r2SCAN on HSE06 geometries predicts that Pd on Zn's site in wurtzite ZnO (P63mc) (charge +1, spin 3/2, about C3v symmetry, nucleus: O with 3 Zn at 2.01 to 2.02 Å and 1 Pd at 2.03 Å, 2.03 Å from the atom with the most spin, mean of 3 alike) has a quadrupole coupling eQVzz/h of ¹⁷O of -3.11 MHz and a net spin on the atom (in its Voronoi cell) of 0.298 electrons.
DD-RSH-CAM gives a substitutional Ni impurity at the Al site (Ni_Al) in Ga₃AlP₄ (P-43m, cubic) (alloy with ordered site occupancies) (remark: this method missed its lab check) a highest stable charge of 0.00 e and a lowest stable charge of -1 e.
HISS predicts that a substitutional Pd impurity at the Cd site (Pd_Cd) in CdTe (cadmium telluride) (overall spin moment 2 μB when the defect charge is 0, 1 μB when it is -1) (remark: such values missed their lab check) has a vertical emission energy if radiative (electron capture at charge 0) of 0.87 eV, a vertical photoionization energy (electron release from charge -1) of 1.31 eV, a vertical emission energy if radiative (hole capture at charge -1) of 0.54 eV and a vertical photoionization energy (hole release from charge 0) of 0.97 eV.
r2SCAN on HSE06 geometries gives a substitutional Be impurity at the Si site neighboring a substitutional Ti impurity at the Si site (Be_Si–Ti_Si) in 4H-silicon carbide (4H polytype, charge 0, spin 1, on the hexagonal site of Si and the quasi-cubic site of Si, about Cs symmetry, nucleus: Ti with 4 C at 1.99 to 2.06 Å, part of the defect, 4.33 Å from the atom with the most spin) (remark: transition-metal guests' couplings missed their lab check; the orbital term is left out, and may be large; in a test radical the isotropic part was over 25% off the all-electron value) an axial ⁴⁷Ti hyperfine coupling b (A∥ = a + 2b) of -1.76 MHz.
rev-vdW-DF2 gives a bilayer of BiTeCl (Cl-Bi-Te from the bottom) on BiTeCl (Te-Bi-Cl from the bottom) sliding from AbC AcB to AbC BaC stacking (sites labeled bottom to top, uppercase for anions and lowercase for cations) (remark: not checked against measurements; sensitive to the choice of valence shells) an energy of a shear domain wall (Frenkel-Kontorova model) of 0.555 eV/nm, an energy of a tensile domain wall (Frenkel-Kontorova model) of 0.905 eV/nm and a width of a tensile domain wall (Frenkel-Kontorova model) of 4.28 nm.
r2SCAN+rVV10 gives the etch step (*CH2)SiF(CH3)2 + HF(g) + H2O(g) → *CH3 + H2O(g) + SiF2(CH3)2(g) (HF breaking the last Si-C back bond, with H2O as the proton's relay) on α-cristobalite SiO2(101) with 4.9 single silanols per nm² (1.63 nm² cell) (remark: this method missed its lab check on barriers) an activation barrier (from the adsorbed state) of 1.90 eV, a transition-state energy (relative to the separated reactants) of 0.55 eV and a reverse barrier (from the adsorbed products) of 2.77 eV.
r2SCAN with half a core hole gives an O atom (neighbours Zn at 1.96 Å (which has 4 O), Zn at 1.97 Å (5 O), In at 2.14 Å (5 O), In at 2.15 Å (6 O)) in amorphous indium gallium zinc oxide with an atomic ratio of In:Ga:Zn = 2:1:2 (defect-free, melt-quenched sample 7, broadened by 1 eV, energy scale aligned to the experimental peak of ZnO) (remark: not checked against measurements; a learned potential made the glass) a peak cross-section of the O K-edge absorption (1st of 4 peaks) of 0.60 Mb, a peak cross-section of the O K-edge absorption (2nd of 4 peaks) of 1.12 Mb, a peak cross-section of the O K-edge absorption (3rd of 4 peaks) of 1.00 Mb and a peak cross-section of the O K-edge absorption (4th of 4 peaks) of 0.50 Mb.
DD-RSH-CAM predicts that a substitutional I impurity at the As site (I_As) in Al₄Sb₃As (P-43m, cubic) (alloy with ordered site occupancies) (remark: a charge may not be stable) has an emission width at 300 K (hole capture at charge +1) of 0.40 eV.